Computed values

Task: estimate the r²SCAN result for chalcopyrite MgSnP₂ (uniaxial [110] strain of +3.6%).
Answer: volume 25.3 Å³ per atom

Q: What does SevenNet-l3i5+D3(BJ) (machine-learned potential) give for Cs₃TeO₄F (No. 215)?
A: The volume is 26.5 Å³ per atom.